DFT results

r2SCAN predicts that Ag dissolved in zirconium carbide (ZrC) (Fm-3m) (element-rich limits at μi = μi(pure element) or where a vacancy formation energy reaches zero, other compounds neglected) (remark: this method missed its lab check) has an equilibrium activation energy for diffusion by the C vacancy mechanism, relative to its most stable site (Zr-rich limit) of 3.29 eV and a C-rich equilibrium activation enthalpy of diffusion via V_C, with its most stable site as the zero of energy of 4.43 eV. PBEsol on r2SCAN geometries gives Cd dissolved in hafnium carbide (HfC) (Fm-3m) (element-rich limits at μi = μi(pure element) or where a vacancy formation energy reaches zero, other compounds neglected) (remark: the same calculation in r2SCAN missed its lab check) an equilibrium activation energy for diffusion by the C vacancy mechanism, relative to its most stable site (Hf-rich limit) of 3.55 eV and a C-rich equilibrium activation enthalpy of diffusion via V_C, with its most stable site as the zero of energy of 5.22 eV.